Simulation summary

Crystal, Symmetry, System, Theory, Remark, Result, experimental value
ferroelectric NbLiO₃, R3c, "(11-20) facet, slab thickness = 10.4 Å", vdW-DF2, -, calculated lowest direct bandgap 3.043 eV, "bulk NbLiO3 (R3c): smallest direct gap = 3.8 eV (single crystal, optical absorption)"
NiPtGeSi, Pmn2₁, -, DFT-LDA, doubtful: it includes the strain energy of another functional's geometry, E_f -0.50 eV per atom, -
Co, -, "slab cut parallel to the (111) plane, approx. thickness 10 Å, Ru instead of the outermost Co", DFT-LDA, -, magnetic moment 0.80 Bohr magnetons per atom, -
Ge₃Sn, P-3m1, "(10-10) facet, 14.4 Å thick hydrogen-passivated film", HSE, -, calculated lowest direct bandgap 0.794 eV, -